Formula & Symmetry & Case & Functional & Remark & Result \\
\hline
Ba3In2Bi4 & - & (010) film, about 7 Å thick (on the ordered crystal's own axes), with Al for the outermost In & HSE & - & electron affinity 2.86 eV \\
ZrPS & P4/nmm & (100)-oriented surface, 7.1 Å film & mBEEF & - & electron affinity 4.61 eV \\
Pt4Ni4Ga & I4/mmm & (110) surface, 11.1 Å film & GAM & - & net magnetization 0.36 μ_B/atom \\
Cd8Se3STe4 & Pm & - & GGA-PBEsol & - & cell volume per atom 30.7 Å3/atom \\
NiZrGe & P4/nmm & (100)-oriented surface, 13.3 Å film & GGA-PBEsol & - & DOS near E_F (about ±0.2 eV) 0.751 states/eV per atom \\
Ga3AlSi2O10 & Cm & - & r²SCAN & - & avg. distance from Al to its 6 NNs 1.956 Å; avg. distance from Ga to its 6 NNs 2.013 Å \\
AuPt2Sc3 & P4/mmm & neutral Sc vacancy (8-fold site), 24-atom cell, from the pure elements & r²SCAN & doubtful & defect formation energy 2.85 eV \\
Au2Ca2PSb & P3m1 & neutral Ca vacancy (site 2 of 2), 24-atom cell & optB88-vdW & doubtful & DOS near E_F (about ±0.4 eV) 0.310 states/eV per atom \\
Al2ZnW & I-4m2 & substitutional Zr impurity at the W site, 1 in 9 & r²SCAN & - & substitutional energy -0.39 eV \\
NbAsSe5 & P21/m & sheet, 1 layer & HSE06+D3(BJ) & - & calculated electronic band gap 0.00 eV \\
Ba4Rh2Ag & I-42d & Pt substituting for Ag, 1 in 4 & SevenNet-0 (machine-learned potential) & - & substitutional energy -0.73 eV \\
Sr2Sb2O2S3 & C2/m & neutral native Sb interstitial, 27-atom cell & TASK & - & net magnetic moment of the simulation cell (spin only) 1 μB; largest atomic spin magnetic moment 0.168 μB \\
MnNaSi2O6 pyroxene & - & neutral Na vacancy, 40-atom cell, from the pure elements & GGA-PBEsol & - & defect formation energy 2.90 eV \\
UFe2P2 & P4/nmm & Mn substituting for Fe (4-fold site), 25% Mn & r²SCAN+SOC & doubtful: the average over energy may be far from the value at the Fermi level itself, and can even change the other way & DOS near E_F (about ±0.4 eV) 0.910 states/eV per atom \\
IrMgGe & P4/nmm & (100)-oriented surface, 6.1 Å film & TM & doubtful: it includes the strain energy of another functional's geometry & E_surf 1.62 J/m2 \\
Sn6CuAu2Ni3 & P-3m1 & (10-10)-oriented surface, 7.0 Å film & r²SCAN & - & calculated electronic band gap 0.00 eV \\